Simulation summary

formula; symmetry; case; method; remark; result
polar orthorhombic (Pca21) Hf0.5Zr0.5O2 with Gd on 6.25% of the cation sites and compensating vacancies on 1.56% of the O sites; -; (111) thin film under -2% epitaxial strain, equal biaxial, one Hf15Zr15Gd2O63 SQS supercell, single-domain, Cartesian 1 along the longest lattice vector of the polar cell, 3 along +P with fluorite as the zero of polarization; DFT-r2SCAN; not checked against measurements; "elastic modulus C11 394 GPa; elastic modulus C22 396 GPa; elastic modulus C33 391 GPa; elastic modulus C23 136 GPa; elastic modulus C13 133 GPa; elastic modulus C12 166 GPa"
low-density a-InGaZnO4 (ρ = 5.53 g/cm³); -; "O atom (bonded to 1 In, 1 Ga and 2 Zn; 3.82 Å from the defect) at interstitial H (charge -1; as H on metal; nearest metals Zn at 1.7 Å, Zn at 1.9 Å, Zn at 2.1 Å, Ga at 2.7 Å and Zn at 2.7 Å)"; LAK on r2SCAN geometries; "such values missed their lab check; a learned potential made the glass; usually not the lowest form at this charge"; nuclear quadrupole coupling constant C_Q of ¹⁷O -2.07 MHz
aluminum arsenide (AlAs); -; Ti substitutional on Al (Ti_Al), growth conditions chosen to minimise the dopant's formation energy, chemical potentials of -2.13 eV (Ti) and -1.25 eV (Al) referenced to the elements; r2SCAN with HSE06 band edges; not checked against measurements; "formation energy at the VBM for charge state +1 0.68 eV; formation energy at the VBM for charge state 0 1.69 eV; formation energy at the VBM for charge state -1 3.50 eV; defect formation energy at mid-gap 1.69 eV"
the reaction CH2CCHCCH* → CHCCHCCH* + H* on Si-terminated PtSi(011) (axes b < a < c); -; -; optB88-vdW//rev-vdW-DF2; not checked against measurements; energy of reaction with all species adsorbed separately 0.17 eV
otherwise H-covered 4H-SiC(000-1) with bilayer steps; -; "reaction C2H4(g) → C2H4* (addition to dangling bonds; one C atom bonds to each site) at an atom of a step's edge and a top atom bonded to it (bare Si and bare C), 2.62 nm² cell"; transition-state theory on HSE06-D3(BJ)//r2SCAN+rVV10; r2SCAN+rVV10 missed its lab check on barriers; "log10(rate/s⁻¹) per free site from the gas at 1 Torr, 1100 °C 2.9; log10(rate/s⁻¹) per free site from the gas at 1 Torr, 1350 °C 2.9; log10(rate/s⁻¹) per free site from the gas at 1 Torr, 1600 °C 2.9; log10 of the rate constant in s⁻¹ from the adsorbed state at 1100 °C 11.0"
m-HfO2; -; N-vacancy pair (N_O–Vac_O), most favourable atomic arrangement for each defect charge; DFT-HSE06; not checked against measurements; "relaxation volume in charge state +1 with the Fermi level at the valence band maximum 0.6 Å^3; charge-state +1 relaxation volume, Fermi level pinned to the conduction band edge 0.6 Å^3; dE_f/dε_∥ ((001) biaxial strain, tension positive, charge state +1, EF = E_VBM) 19 meV/%; slope of defect formation energy vs. tensile strain, uniaxial stress along [100], charge +1, Fermi level at the valence band edge 16 meV/%"
amorphous oxide with a metal composition of In:Ga:Zn = 4:1:1; -; "O atom (bonded to 2 In and 1 Ga; to 2 In, 1 Ga and 1 Zn without the defect; 3.49 Å from the defect) at interstitial H (charge -1; as a hydroxyl; nearest metals Ga at 2.3 Å, In at 2.4 Å, In at 2.6 Å, Zn at 2.7 Å and In at 2.7 Å)"; HSE06 on r2SCAN geometries; "such values missed their lab check; a learned potential made the glass; metals trap two of the electrons, and in HSE06 such forms are almost never as stable as charge +1"; nuclear quadrupole coupling constant C_Q of ¹⁷O 4.53 MHz
HMe-amd adsorbed on Ir(111); -; HMe-amd: N,N'-dimethylacetamidine; optB88-vdW//rev-vdW-DF2; the same calculation in rev-vdW-DF2 missed its lab check on binding energies; "Gibbs free energy change on adsorption (harmonic) at 200 °C and 10 Pa -0.55 eV; Gibbs free energy change on adsorption (harmonic) at 300 °C and 10 Pa -0.22 eV; Gibbs free energy change on adsorption (harmonic) at 400 °C and 10 Pa 0.11 eV"
alpha-quartz SiO2; P3221, no. 154; Li interstitial defect (Li_i), total spin moment of 0 μB in the +1 charge state and 1 μB in the 0 charge state; DD-r2SCAN; one charge is never the lowest (negative U); "configuration-coordinate difference ΔQ between the q = +1 and q = 0 equilibrium geometries 4.69 amu^½ Å; ΔR_max between charge states +1 and 0 0.55 Å"
clean Ru(0001) surface; -; "HfI4 adsorbed on a full inhibitor layer of butanethiol (bound by BuSH → C4H9S* + ½ H2; 5.7 per nm²), less one molecule per cell,, 1.57 nm² supercell"; transition-state theory on rev-vdW-DF2//r2SCAN+rVV10; "not checked against measurements; it binds more strongly between the inhibitors; rates may be too high at low temperature; with estimated vibrations"; "Arrhenius desorption activation energy of the intact molecule at 250 °C 0.53 eV; log10 k_des (k_des in s⁻¹) for desorption of the intact molecule at 150 °C 11.5; log10 k_des (k_des in s⁻¹) for desorption of the intact molecule at 250 °C 12.7"
clean Mo(110) surface; -; "reaction MoCl5 → MoCl4* + Cl* at a full inhibitor layer of pentanenitrile (bound by BuCN → C5H8N* + ½ H2; 2.6 per nm²), less one molecule per cell,, 1.54 nm² supercell, gas pressure 10 Pa"; transition-state theory on rev-vdW-DF2//r2SCAN+rVV10; "not checked against measurements; the product can fall back, so it assumes a further step that takes 1 s; with estimated vibrations"; "log10 of the net rate per site in s⁻¹ at 250 °C, ignoring competing reactions 1.4; log10 of the net rate per site in s⁻¹ at 400 °C, ignoring competing reactions 1.1; log10 of the net rate per site in s⁻¹ at 550 °C, ignoring competing reactions 0.9"
gaseous ZrI3; -; -; PBE0-D3(BJ); -; "interatomic distance between the central zirconium atom and the iodine atom of the ligand 2.686 Å; q_IAO of the central Zr 0.81 e; QTAIM atomic charge q(Zr) at the central atom 1.65 e"
(110) superlattice composed of the perovskites SrTiO3 and BaZrO3; -; 3 and 1 cation planes in turn, stress-free, space group Pmc21, pseudocubic axes a ≤ b; PBEsol on r2SCAN+rVV10 geometries; this method missed its lab check; "electronic contribution to the permittivity along a 5.74; optical dielectric constant along the b axis 5.74; c-axis electronic dielectric constant 5.24"
vanadium aluminum carbide (V2AlC); P63/mmc, no. 194; Co interstitial defect (Co_i); RPBE on r2SCAN geometries; not checked against measurements; impurity formation energy of Co with μ_Co = E_bulk(Co) 2.04 eV
ZnEt2 adsorbed on bare α-Al2O3(0001); -; coverage 0.73 per nm², reacted: split into ZnC2H5 (on O) and C2H5 (on Al), 1 Zn-C bond opened; r2SCAN+rVV10; "not checked against measurements; other products may be lower"; reaction energy for chemisorption from the gas, with reaction at the surface (negative = exothermic) -2.63 eV
splitting of surface-bound (CH3)3CN into surface-bound CH3C(CH2)(CH3)N and one hydrogen adatom on the molybdenum/silicon-terminated (110) face of tetragonal MoSi2; -; -; r2SCAN+rVV10//rev-vdW-DF2; the same calculation in rev-vdW-DF2 missed its lab check; activation barrier relative to the adsorbed reactant 1.22 eV